Calculations on a single V adatom on the Rh(111) surface with transition-state theory on r²SCAN+rVV10 with PBEsol's prefactor (remark: this method missed its lab check on barriers; the slab's magnetism may be an artefact) yield a hopping rate per path in the easiest direction at 25 °C of 2.6e+06 s⁻¹, a hopping rate per path in the easiest direction at 100 °C of 4.5e+07 s⁻¹, a hopping rate per path in the easiest direction at 250 °C of 1.2e+09 s⁻¹ and a hopping rate per path in the easiest direction at 400 °C of 7e+09 s⁻¹.
Calculations on the reactant complex of the oxygen-transfer reaction RuCl₂(CO)₂ + N₂O → RuOCl₂(CO)₂ + N₂ in the gas phase (S = 0) with PW6B95-D3(BJ)//ωB97X-D3(BJ) (remark: not checked against measurements) yield a ΔH(298 K) relative to separated reactants of -41.8 kJ mol⁻¹.